{"formula": "IrKSe2 (11-20) surface", "sg": "R-3m", "case": "d_slab = 5.8 Å", "xc": "DFT (PBEsol)", "work function [eV]": 3.4}
{"formula": "Ga6PdPtBa2", "sg": "R-3m", "case": "substitutional Hg on the Ga site, site fraction 1/18", "xc": "r²SCAN+rVV10+SOC", "remark": "doubtful: it includes the strain energy of another functional's geometry", "substitution energy [eV]": 0.3}
{"formula": "Zn2CuPt9", "sg": "P4/mmm", "case": "neutral antisite Cu on the Pt sublattice (site 1 of 4), 48-atom supercell, elemental reference states", "xc": "rev-vdW-DF2", "remark": "doubtful: it includes the strain energy of another functional's geometry", "formation energy [eV]": 0.1}
{"formula": "Cd2SPo", "sg": "I-42d", "case": "Bi substituting for Po, 1 in 8", "xc": "DFT (r2SCAN)", "lattice constant a [Å]": 6.386, "lattice constant c [Å]": 12.25, "mean distance from the doped site to its 4 nearest neighbours [Å]": 2.867, "change in volume per atom [%]": -0.151}
{"formula": "K2Cd3SnP4", "sg": "P1", "case": "neutral Cu interstitial, 30-atom cell", "xc": "optB86b-vdW", "calculated gap between filled and empty levels [eV]": 0.000}
{"formula": "AgBaSF (100) surface", "sg": "P4/nmm", "case": "d_slab = 16.8 Å", "xc": "r²SCAN+SOC", "electron affinity [eV]": 2.3}
{"formula": "Sn3IrLa", "case": "(100) surface slab, around 10 Å in thickness, indices relative to the ordered structure's axes, outermost Sn exchanged for Cd", "xc": "hybrid DFT (HSE06)", "work function [eV]": 3.7}
{"formula": "CuSrSb", "sg": "P4/nmm", "xc": "DFT (r2SCAN)", "volume [Å³/atom]": 26}
{"formula": "Ti2HfBa3O9", "sg": "Amm2", "case": "substitutional N on the O site (next to 2 Ti), 11.1% N doping", "xc": "TPSS", "net spin moment of the cell [μB]": 1, "largest spin moment on one atom [μB]": 0.643}
{"formula": "WTi3 (001) surface", "sg": "Cmcm", "case": "d_slab = 6.6 Å", "xc": "WC", "remark": "doubtful: it includes the strain energy of another functional's geometry", "surface energy [J/m2]": 2.3}
{"formula": "YAgSe2", "sg": "P-3m1", "xc": "MACE-MPA-0+D3(BJ) (machine-learned potential)", "lowest optical phonon at the zone centre (negative if imaginary) [cm⁻¹]": 54.32}
{"formula": "Cd4MgS3Se2", "sg": "R3m", "xc": "DFT (PBEsol)", "calculated smallest direct gap [eV]": 0.736}